First-principles data

Within HSE, Ir substituting for Hf (IrHf) in monoclinic hafnium oxide (net spin 1 μB at charge 0 and 0 μB at charge -1) (remark: such values missed their lab check) is found to have a Franck–Condon relaxation energy in charge state 0 after a vertical transition from charge state -1 of 0.85 eV, a Huang–Rhys factor for lattice relaxation after the charge-state change -1 → 0, evaluated in charge state 0 of 18, an energy of the effective phonon mode at charge 0, 1D configuration coordinate for the 0/-1 transition of 39 meV, a Franck–Condon relaxation energy in charge state -1 after a vertical transition from charge state 0 of 0.88 eV, a Huang–Rhys factor for lattice relaxation after the charge-state change 0 → -1, evaluated in charge state -1 of 19 and an energy of the effective phonon mode at charge -1, 1D configuration coordinate for the 0/-1 transition of 38 meV.

Within HSE, In on Si's site next to a vacancy of Si in diamond cubic Si in Fd-3m (net spin 2 μB at charge -1 and 1 μB at charge -2) (remark: it has rearranged away from the named sites; the spin is unsure; such values missed their lab check) is found to have a Franck–Condon relaxation energy in charge state -1 after a vertical transition from charge state -2 of 0.04 eV, a Huang–Rhys factor for lattice relaxation after the charge-state change -2 → -1, evaluated in charge state -1 of 1.7, an energy of the effective phonon mode at charge -1, 1D configuration coordinate for the -1/-2 transition of 25 meV, a Franck–Condon relaxation energy in charge state -2 after a vertical transition from charge state -1 of 0.04 eV, a Huang–Rhys factor for lattice relaxation after the charge-state change -1 → -2, evaluated in charge state -2 of 1.7 and an energy of the effective phonon mode at charge -2, 1D configuration coordinate for the -1/-2 transition of 24 meV.